First-principles data

At the LDA level, rhombohedral CuRh$_5$Al$_9$ (space group R3) shows an electronic density of states near the Fermi level (within about 0.4 eV) of 0.433 states/eV per atom. According to HSE06, trigonal Ca$_3$Ag$_2$Sn$_2$As$_4$ (space group P$\bar{3}$m1) ((0001)-plane biaxial strain: +1%, cell clamped out of plane) has an electronic density of states near the Fermi level (within about 0.4 eV) of 0.087 states/eV per atom. According to HSE06, tetragonal Sr$_3$Fe$_2$O$_4$Cl$_2$ (space group I4/mmm) (remark: doubtful: the run may have ended in a false, metastable or unconverged electronic or spin state) has an electronic density of states near the Fermi level (within about 0.4 eV) of 0.081 states/eV per atom and a spin polarisation in the vicinity of the Fermi level of -99.99 %. According to MS0, orthorhombic BaCu$_2$O$_3$ (space group Cmmm) has an electronic density of states near the Fermi level (within about 0.4 eV) of 0.285 states/eV per atom.